Simulation summary

Crystal & Space group & System & Functional & Remark & Electron effective mass [m_e] & measured \\
\hline
ordered In$_{0.5}$Ga$_{0.5}$S & P$\bar{6}$m2, no. 187 & - & rSCAN & - & 0.19 & - \\
Mg$_3$SiGe$_2$N$_6$ & C2/m, no. 12 & - & DFT (PBEsol) & doubtful & 0.43 & - \\
V$_2$Mo$_2$O$_{11}$ & R$\bar{3}$m, no. 166 & - & PBE+D3(BJ) & - & 0.65 & - \\
PbSi$_4$C$_5$ & I$\bar{4}$, no. 82 & - & DFT (PBEsol) & - & 0.34 & - \\
2H-silicon carbide & - & - & r2SCAN meta-GGA & - & 0.35 & SiC (α, wurtzite, P63mc): electron mass 0.6 m_e \\
InB$_2$N$_3$ & P6$_3$/mcm, no. 193 & - & DFT-LDA & - & 0.33 & - \\
Cs$_2$Pt$_3$S$_2$Se$_2$ & Fmm2, no. 42 & (001) biaxial strain, ε = +1% & DFT (PBE) & doubtful & 1.07 & - \\
SnWO$_5$ & I4mm, no. 107 & - & r2SCAN meta-GGA & - & 1.34 & - \\
BaCaTi$_2$O$_6$ & P4mm, no. 99 & (001) biaxial strain, ε = +1.5% & DFT (PBE) & doubtful & 0.69 & - \\
Al$_2$InN$_3$ & P$\bar{3}$m1, no. 164 & +2% (0001) biaxial strain, out-of-plane dimension fixed & DFT (PBE) & doubtful & 0.34 & - \\
LuYGa2O6 & No. 44 & using the LuYAl2O6 cell parameters & DFT (PBEsol) & - & 0.82 & - \\
B$_6$N$_5$P & Cm, no. 8 & (010) biaxial strain, ε = -2% & r2SCAN meta-GGA & - & 0.42 & - \\
BaPbHfZrO$_6$ & Pmmm, no. 47 & uniaxial strain ∥ [010]: +1% & DFT (PBEsol) & doubtful & 0.69 & - \\
open-framework silicon (Si24) & Cmcm, no. 63 & uniaxial strain ∥ [010]: -3.6% & DFT (PBE) & - & 0.34 & unstrained Si (phase not stated): electron mass 0.19 m_e (smallest effective mass) \\
β-germanium nitride & P6$_3$/m, no. 176 & +1.5% (0001) biaxial strain, out-of-plane dimension fixed & DFT (PBEsol) & - & 0.22 & - \\
SnZnO$_2$ & P4mm, no. 99 & - & GLLB-SC & doubtful & 0.33 & - \\